* hexagonal La2O3, nearest-neighbor Sr_La–F_O pair, charge +1, spin 1/2, on the O site with 6 La at a mean 2.73 Å, about C1 symmetry, nucleus: La with 7 O at 2.31 to 2.81 Å, 2.81 Å from the atom with the most spin: PBEsol on HSE06 geometries (remark: a lower, rearranged state exists; the isotropic part lacks core polarization) isotropic hyperfine constant a_iso of ¹³⁹La -16.9 MHz, anisotropic HF constant b of ¹³⁹La (defined by A∥ = a + 2b) 1.74 MHz